Computed values

With r2SCAN ΔSCF on r2SCAN+rVV10 geometries, we obtain for a surface Ir atom (bonded to 9 Ir, and to Cl of the adsorbate; level with the adsorbate-free surface's top heavy atom; one of 4 alike) beside reacted SiCl4 (split into Cl3Si (on Ir) and Cl (on Ir)) on bare Ir(111) (coverage 0.98 per nm²) (remark: its lab check passed, but had no case like this; other products may be lower) a BE(Ir 4f7/2) relative to the Fermi edge with single-line experimental calibration of 60.44 eV, an Ir 4f7/2 binding energy shift relative to the substrate peak of -0.37 eV, an initial-state contribution to the Ir 4f7/2 core-level shift relative to the substrate peak of -0.36 eV and a final-state relaxation term in BE(Ir 4f7/2) − BE(substrate Ir 4f7/2) of -0.01 eV.